At the harmonic transition-state theory on optB88-vdW//rev-vdW-DF2 level, the reaction SiH3CH3* → SiH2CH3* + H* on Si-terminated Mo3Si(110) precovered with 17.7 F per nm² (1.35 nm² cell) (remark: the same calculation in rev-vdW-DF2 missed its lab check on clean surfaces' barriers; the surface itself rearranges; the layer rearranges into a higher form than its reference, and a lower one may exist) shows a log10(k_1/s⁻¹), forward step, T = 200 °C of -16.6, a log10(k_1/s⁻¹), forward step, T = 300 °C of -11.8, a log10(k_1/s⁻¹), forward step, T = 400 °C of -8.4 and a log10 of the reactive sticking probability at 300 °C, assuming no blocking by the layer of -23.5.
At the harmonic transition-state theory on optB88-vdW//rev-vdW-DF2 level, the reaction MoCp2Cl2* → Mo(cyclo[CCHCHCHCH])CpCl2* + H* on Mo(110) precovered with 9.1 CO per nm² (1.75 nm² cell) (remark: the same calculation in rev-vdW-DF2 missed its lab check on clean surfaces' barriers; an adsorbed state may be short-lived; may be too fast, as any rise to the separated fragments isn't counted) shows a log10(k_1/s⁻¹), forward step, T = 200 °C of 0.1, a log10(k_1/s⁻¹), forward step, T = 300 °C of 2.2 and a log10(k_1/s⁻¹), forward step, T = 400 °C of 3.8.
At the harmonic transition-state theory on optB88-vdW//rev-vdW-DF2 level, the reaction Ti(N(CH3)2)2Cl2* → Ti(CH3NCH2)(N(CH3)2)Cl2* + H* on Si-terminated C49-TiSi2(021) (axes a < c < b) (remark: the same calculation in rev-vdW-DF2 missed its lab check on barriers; the barrier may be too low, as DFT didn't follow the whole path) shows a log10(k_1/s⁻¹), forward step, T = 200 °C of 5.1, a log10(k_1/s⁻¹), forward step, T = 300 °C of 6.4, a log10(k_1/s⁻¹), forward step, T = 400 °C of 7.3, a lg(k_rev/s⁻¹) at 300 °C, site-normalised, unit coverages of 3.9 and a log10 of the reaction probability per gas-surface collision at 300 °C of -0.7.
At the harmonic transition-state theory on optB88-vdW//rev-vdW-DF2 level, the reaction Cu(hfac)2* → Cu(hfac)* + hfac* on Al-terminated θ-CuAl2(001) precovered with 1.6 CH3CH(CH2)CH3 per nm² (1.83 nm² cell, hfac: hexafluoroacetylacetonate) (remark: the same calculation in rev-vdW-DF2 missed its lab check on clean surfaces' barriers; the surface itself rearranges; an adsorbed state may be short-lived; it may split as it lands; the layer has a lower arrangement that the search missed; the saddle has no imaginary mode on a rigid slab; may be too fast, as any rise to the separated fragments isn't counted) shows a log10(k_1/s⁻¹), forward step, T = 200 °C of 12.4, a log10(k_1/s⁻¹), forward step, T = 300 °C of 12.4 and a log10(k_1/s⁻¹), forward step, T = 400 °C of 12.4.
At the harmonic transition-state theory on optB88-vdW//rev-vdW-DF2 level, the reaction Al(EtCp)Cl2* → Al(EtCp)Cl* + Cl* on Al/Ru-terminated RuAl(110) (remark: the same calculation in rev-vdW-DF2 missed its lab check on barriers; an adsorbate's ring lies on the surface, and has nearly left its metal) shows a log10(k_1/s⁻¹), forward step, T = 200 °C of 8.2, a log10(k_1/s⁻¹), forward step, T = 300 °C of 9.0, a log10(k_1/s⁻¹), forward step, T = 400 °C of 9.6 and a lg(k_rev/s⁻¹) at 300 °C, site-normalised, unit coverages of 10.2.
According to harmonic transition-state theory on RPBE//rev-vdW-DF2, the reaction Ru(Me-amd)2(CO)2* → Ru(Me-amd)(CO)2* + Me-amd* on Ru(0001) precovered with 10.1 H per nm² (1.59 nm² cell, Me-amd: N,N'-dimethylacetamidinate) (remark: the search may have missed a lower arrangement of the layer; may be too fast, as any rise to the separated fragments isn't counted; the reactant is unbound in this method, so this means little) has a log10(k_1/s⁻¹), forward step, T = 200 °C of 13.0, a log10(k_1/s⁻¹), forward step, T = 300 °C of 13.1 and a log10(k_1/s⁻¹), forward step, T = 400 °C of 13.1.
According to harmonic transition-state theory on r2SCAN+rVV10//rev-vdW-DF2, the reaction CHCHCHCHCH* → CHCHCCHCH* + H* on Co/Si-terminated CoSi2(110) (remark: the same calculation in rev-vdW-DF2 missed its lab check on barriers) has a log10(k_1/s⁻¹), forward step, T = 200 °C of 9.7, a log10(k_1/s⁻¹), forward step, T = 300 °C of 10.3, a log10(k_1/s⁻¹), forward step, T = 400 °C of 10.7 and a lg(k_rev/s⁻¹) at 300 °C, site-normalised, unit coverages of 1.3.
At the harmonic transition-state theory on r2SCAN+rVV10//rev-vdW-DF2 level, Hf(NH2)I4* → Hf(NH2)I3* + I* on Hf/N-terminated HfN(100) (remark: the same calculation in rev-vdW-DF2 missed its lab check on barriers) shows a log10(k_1/s⁻¹), forward step, T = 200 °C of 9.8, a log10(k_1/s⁻¹), forward step, T = 300 °C of 10.3, a log10(k_1/s⁻¹), forward step, T = 400 °C of 10.6 and a lg(k_rev/s⁻¹) at 300 °C, site-normalised, unit coverages of 1.2.
According to harmonic transition-state theory on RPBE//rev-vdW-DF2, the reaction SiH3N(CH3)2* → N(CH3)2* + SiH3* on Ni/Si-terminated NiSi(111) precovered with 0.6 iPr-dad per nm² (1.54 nm² cell, iPr-dad: 1,4-diisopropyl-1,4-diazabutadiene) (remark: an adsorbed state may be short-lived; may be too fast, as any rise to the separated fragments isn't counted) has a log10(k_1/s⁻¹), forward step, T = 200 °C of 13.0, a log10(k_1/s⁻¹), forward step, T = 300 °C of 13.0 and a log10(k_1/s⁻¹), forward step, T = 400 °C of 13.0.
According to harmonic transition-state theory on rev-vdW-DF2, the reaction CH3NCH* + O* → CH3NC* + OH* on Ni(111) (remark: this method missed its lab check on barriers) has a log₁₀(k_1/s⁻¹), forward step, per site with θ = 1 for each adsorbed reactant, T = 200 °C of 1.0, a log₁₀(k_1/s⁻¹), forward step, per site with θ = 1 for each adsorbed reactant, T = 300 °C of 3.4, a log₁₀(k_1/s⁻¹), forward step, per site with θ = 1 for each adsorbed reactant, T = 400 °C of 5.0 and a lg(k_rev/s⁻¹) at 300 °C, site-normalised, unit coverages of 1.4.
At the harmonic transition-state theory on RPBE//rev-vdW-DF2 level, the reaction Ir(CH2CHCHCH2)(Cp)* → Ir(CH2CHCHCH2)* + (Cp)* on Ir(211) (remark: DFT didn't follow the whole path) shows a log10(k_1/s⁻¹), forward step, T = 200 °C of 12.2, a log10(k_1/s⁻¹), forward step, T = 300 °C of 12.3, a log10(k_1/s⁻¹), forward step, T = 400 °C of 12.4 and a lg(k_rev/s⁻¹) at 300 °C, site-normalised, unit coverages of -6.6.
According to harmonic transition-state theory on optB88-vdW//rev-vdW-DF2, the reaction Ru(cyclo[CH2CHCHCHCHCH])* → Ru* + cyclo[CH2CHCHCHCHCH]* on Ru/Si-terminated CsCl-type RuSi(110) precovered with 14.4 Si per nm² (slab cell with a surface area of 0.97 nm²) (remark: the same calculation in rev-vdW-DF2 missed its lab check on clean surfaces' barriers; only an estimate, as no saddle converged) has a log10(k_1/s⁻¹), forward step, T = 200 °C of -8.8, a log10(k_1/s⁻¹), forward step, T = 300 °C of -4.7, a log10(k_1/s⁻¹), forward step, T = 400 °C of -1.9 and a lg(k_rev/s⁻¹) at 300 °C, site-normalised, unit coverages of -5.2.